Computed values

[LAK on r2SCAN geometries] amorphous InGaZnO4, Ga atom (bonded to 4 O; to 5 O without the defect; 2.11 Å from the defect) at an O vacancy holding one H (charge +1; as H on metal; the missing O was bonded to 1 In and 2 Ga; nearest metals Ga at 1.9 Å, Ga at 2.1 Å, In at 2.3 Å, Zn at 2.8 Å and Zn at 3.1 Å) (remark: such values missed their lab check; a learned potential made the glass; includes a lasting rearrangement of the glass): ⁷¹Ga quadrupolar coupling constant C_Q = 20.2 MHz